formula	method	conduction band offset ΔE_c (positive if lower in the first layer) [eV]	calculated E_g(first layer) [eV]	calculated E_g(second layer) [eV]
Al₀.₁₂₅Ga₀.₈₇₅N/GaN heterojunction, strained to GaN (101̄0)	HSE06 + spin-orbit coupling	-0.124	3.42	3.22